[r²SCAN] AuBiPdRh [F-43m]: interband ε2 (3 eV) = 13, interband ε2 (5 eV) = 8.7
[r2SCAN+rVV10] BiScSr [I4/mmm]: interband ε2 (0.5 eV) = 9.7, interband ε2 (0.75 eV) = 8.8, interband ε2 (1 eV) = 8.5, interband ε2 (1.25 eV) = 8.6, interband ε2 (1.5 eV) = 7.3, interband ε2 (2 eV) = 5.0